Calculated properties

triclinic Rh₃CoTa₂ in P-1
functional: GGA-PBEsol
mean distance from Co to its 12 nearest neighbours: 2.720 Å